r²SCAN gives Cs4BaSrCd2As4 (I-42m) a direction-averaged hole mass m_h (harmonic mean) of 2.388 m_e, a Hill shear modulus of 9.71 GPa, a VRH-averaged elastic modulus E of 25.33 GPa, a Cs2SrCdAs2–Cs2BaCdAs2 mixing energy (P-4m2 endmembers as reference) of 1.583 meV atom⁻¹, a Poisson's ratio (Voigt–Reuss–Hill average) of 0.304 and a v_L (polycrystal) of 2.690 km/s.

r²SCAN gives InAl3Ga2PAs5 (Cm, #8) a direction-averaged hole mass m_h (harmonic mean) of 0.217 m_e and an InAl5PAs5–InGa5PAs5 mixing energy (Cm endmembers as reference) of 2.644 meV atom⁻¹.